1. Ag₄S₆SeTeTl₄ (#1): r2SCAN meta-GGA mean separation ⟨d⟩ between tellurium and its 4 closest neighbors 2.806 Å